Calculated properties

| compound | system | method | Si-N distance (bond to the leaving group) [Å] | magnitude of the imaginary frequency [cm-1] | Si-O distance (forming bond) [Å] | angle between the forming bond and the bond to the leaving group [degrees] |
|---|---|---|---|---|---|---|
| first transition state in the aqueous cleavage of the Si-N bond of Si(NH2)(OH)2-N(SiH3)2 (a cluster model of silicon nitride) by water | 3 further explicit waters, in pure water, associative path; at this point: Si-O forms and 2 H transfers | B3LYP-D4/C-PCM | 1.750 | 1075 | 1.947 | 93 |